an individual Ir atom on the (110) surface of Ag was studied in DFT (PBEsol) (remark: the same calculation in r2SCAN+rVV10 missed its lab check on barriers; the adatom is metastable, as it's lower once it enters or rearranges the surface; functionals disagree on its spin), where its E_a for hopping along the second-fastest diffusion direction equals 2.345 eV and its activation barrier for atomic exchange between the adatom and the surface layer equals 0.258 eV.

A Na_Al center in Al4Sb3As (P-43m) (ordered alloy) was studied in HSE06 hybrid DFT (remark: a further charge may be stable), where its highest stable charge state equals 0.00 e and its q_min (lowest stable charge state) equals -2 e.

The reaction H2 → H* + H* (dissociative adsorption) on bare wurtzite ZnO(10-10) (calculated in a cell of 1.34 square nanometers) was studied in r²SCAN+rVV10 (remark: a product with both H on O may be much lower; charges from the smooth valence density), where its Σq_Bader over the gas-derived atoms, products adsorbed equals 0.27 e.

Mg diffusion in fcc Al along the Σ3 (112) symmetric tilt grain boundary with tilt axis [1-10] was studied in RPBE (remark: the same calculation in r2SCAN missed its lab check), where its activation energy for diffusion along [1-10] (including any defect formation energy) equals 0.84 eV and its activation energy for diffusion along [11-1] (including any defect formation energy) equals 1.12 eV.

Within HSE06 hybrid DFT, the (Mg_Zr–Cl_O) defect complex in monoclinic ZrO2 (P21/c) (charge 0, spin 1/2, on the O site with 3 Zr at a mean 2.09 Å, about C1 symmetry, nucleus: Zr with 7 O at 2.05 to 2.33 Å, 2.15 Å from the atom with the most spin) (remark: this charge is never the stable one) is found to have a C_Q(⁹¹Zr) of 27.3 MHz, an asymmetry parameter η of 0.85, a N↑ − N↓ in the atom's Voronoi cell of -0.010 electrons, a N_s↑ − N_s↓ in the atom's PAW sphere of -0.002 electrons, a p contribution to the site's PAW-sphere spin magnetisation of -0.001 electrons and a d-orbital spin population in the atom's PAW sphere of -0.008 electrons.

Within PBE0-D3(BJ)/SMD//B3LYP-D4, HF-induced Hf–O bond scission in HfF3-OSi(OH)3 (a cluster representing hafnium silicate) in water (3 additional explicit waters, etchant concentration 1 mol/L, via initial coordination of the entering group to the metal) (remark: this method missed its lab check; the metal has fewer neighbors than in many solids, so may react far more easily than its film; the metal may hold too few waters; ωB97M-V's barriers on metals are below measured ones; forms with a further bridge, which can be much lower, were left out) is found to have a Δ‡G at 25 °C (greatest increase from the reactants or any preceding local minimum) of 37.1 kJ mol⁻¹ and a log10 of the per-bond transition state theory rate in s⁻¹ at 25 °C in 1 M etchant of 6.3.

Within HISS, an As dangling bond (backed by one As, one Ga and one In) with added SH near the interface of Al2O3 on As-terminated In0.5Ga0.5As(001) (0.9 Å deep in In0.5Ga0.5As, interface 1, top As-terminated In0.5Ga0.5As(001)/Al2O3 interface) (remark: one site in one model; the site was built around H, so may be tight; a lower structure may be missing; the passivant also bonds to other atoms; not checked against measurements) is found to have a passivation reaction energy (negative if exothermic) exchanging atoms with orthorhombic S8 and H2 molecules (Fermi level at mid-gap of In0.5Ga0.5As) of -0.91 eV and an energy of passivation by H2S with release of 1/2 H2 (exothermic if negative), Fermi level at mid-gap of In0.5Ga0.5As of -0.41 eV.

Within r²SCAN ΔSCF, an O atom (of a hydroxyl; neighbours In at 2.22 Å (which has 6 O), In at 2.23 Å (6 O); H at 0.968 Å; 0.97 Å from the defect) at interstitial H (charge -1; as a hydroxyl; nearest metals In at 2.5 Å, In at 2.6 Å, In at 2.8 Å, In at 2.9 Å and In at 3.3 Å) in a-In-Zn-O (cation ratio In:Zn = 1:2) (remark: a learned potential made the glass; metals trap two of the electrons, and in HSE06 such forms are almost never as stable as charge +1; includes a lasting rearrangement of the glass; without the cell's charged background, about 0.2 eV higher per unit of positive charge) is found to have a ΔBE(O 1s) relative to the O mean in the defect-free film of 1.45 eV.